Calculated properties

With GGA-PBE, we obtain for $\mathrm{Ge_{P}}$ in Ca$_{3}$PCl$_{3}$ (space group Pm-3m) (1 out of 4) a substitution energy of 2.80 eV.

With GGA-PBEsol, we obtain for $\mathrm{P_{Si}}$ (site 2 of 5) in Ge$_{3}$Si$_{5}$ (space group R3m) (1 out of 20) a substitution energy of 0.32 eV.

With GGA-PBE, we obtain for $\mathrm{Zr_{Ti}}$ (site 1 of 2) in Ti$_{3}$TaSi$_{8}$ (space group Cm) (1 out of 6) (remark: doubtful: it includes the strain energy of another functional's geometry) a substitution energy of -0.16 eV.

With r²SCAN, we obtain for $\mathrm{Ti_{Na}}$ in NaBi (space group P4/mmm) (1 out of 16) a substitution energy of 0.73 eV.